Computed values

[r²SCAN] amorphous mixed oxide of indium, gallium and zinc in the atomic proportions 2:1:2, 28 Zn atoms, undefected host, quenched structure no. 4 (remark: not checked against measurements; a learned potential made the glass): one-sigma scatter of initial-state 1s BE shifts among Zn atoms = 0.24 eV, minimum initial-state Zn 1s binding energy shift relative to the mean = -0.55 eV, highest Zn 1s binding energy shift from the atoms' average in the initial-state approximation = 0.47 eV
[r²SCAN] amorphous mixed oxide of indium, gallium and zinc in the atomic proportions 1:1:2, 36 Zn atoms, undefected host, quenched structure no. 2 (remark: not checked against measurements; a learned potential made the glass): one-sigma scatter of initial-state 1s BE shifts among Zn atoms = 0.33 eV, minimum initial-state Zn 1s binding energy shift relative to the mean = -0.53 eV, highest Zn 1s binding energy shift from the atoms' average in the initial-state approximation = 0.79 eV